Simulation summary

compound, case, method, remark, dissociation energy at 0 K [eV]
gas-phase dissociation SiCl2(NHtBu)⁺ → SiCl2 + NHtBu⁺ (rearranged), -, ωB97M-V//ωB97X-D3(BJ), not checked against measurements, 0.79
the gas-phase dissociation Mo(CO)(CNMe)⁺ → Mo(CNMe)⁺ + CO, CNMe: methyl isocyanide, ωB97M-V//ωB97X-D3(BJ), not checked against measurements, 1.08
the gas-phase dissociation SeMe(NHMe)⁻ (in loosely held pieces) → SeMe + NHMe⁻, -, ωB97M-V//ωB97X-D3(BJ), not checked against measurements; the ion is at best metastable, 1.73
gas-phase dissociation SiF3(OCH2CF3)⁺ → SiF3 + OCH2CF3⁺ (rearranged), -, ωB97M-V//ωB97X-D3(BJ), not checked against measurements, 1.85
gas-phase dissociation W(NMe2)⁺ → W + NMe2⁺, -, ωB97M-V//ωB97X-D3(BJ), "not checked against measurements; includes a large, rough spin-orbit shift; a ground state's spin is unsure; the ion is taken intact, though it has a lower isomer", 5.86
gas-phase dissociation SnCl4(py)⁺ (in loosely held pieces) → SnCl4⁺ + pyridine, py: pyridine, ωB97M-V//ωB97X-D3(BJ), not checked against measurements; DFT may falsely share the charge between the ion's pieces, 2.53
the gas-phase dissociation GaMe2(PH3)⁺ → GaMe(PH3)⁺ + CH3, -, ωB97M-V//ωB97X-D3(BJ), not checked against measurements, 3.32
gas-phase dissociation Co(EtCp)2⁻ → Co(EtCp) + EtCp⁻, -, ωB97M-V//ωB97X-D3(BJ), not checked against measurements, 2.77
the gas-phase dissociation Mo(EtCp)2H⁺ → Mo(EtCp)2 + H⁺, -, ωB97M-V//ωB97X-D3(BJ), not checked against measurements; a ground state's spin is unsure, 10.28
gas-phase dissociation IrCp(CNMe)⁺ → Ir(CNMe) + Cp⁺, CNMe: methyl isocyanide, ωB97M-V//ωB97X-D3(BJ), not checked against measurements, 5.53
gas-phase dissociation SiMeBr2⁺ → SiMeBr⁺ + Br, -, ωB97M-V//ωB97X-D3(BJ), not checked against measurements, 3.91
gas-phase fragmentation reaction [RhI(CO)3]⁺ → [CO]⁺ + RhI(CO)2, -, ωB97M-V//ωB97X-D3(BJ), not checked against measurements, 7.03